DFT results

harmonic transition-state theory on optB88-vdW//rev-vdW-DF2 gives WBr5(a) + Si(a) → WBr4(a) + SiBr(a) on tetragonal WSi2(112) (Si-terminated) (remark: the same calculation in rev-vdW-DF2 missed its lab check on barriers; further bonds break past the saddle) a lg(k$_f$/s⁻¹) at 200 °C, site-normalised, unit coverages of 3.5, a lg(k$_f$/s⁻¹) at 300 °C, site-normalised, unit coverages of 5.1 and a lg(k$_f$/s⁻¹) at 400 °C, site-normalised, unit coverages of 6.2.
harmonic transition-state theory on rev-vdW-DF2 gives *NH$_3$ + *Cl → *NH$_2$ + *HCl on the mixed Al/Ir-terminated IrAl(110) surface (remark: this method missed its lab check on barriers; a lower minimum lies just before the saddle) a lg(k$_f$/s⁻¹) at 200 °C, site-normalised, unit coverages of -1.5, a lg(k$_f$/s⁻¹) at 300 °C, site-normalised, unit coverages of 0.7 and a lg(k$_f$/s⁻¹) at 400 °C, site-normalised, unit coverages of 2.4.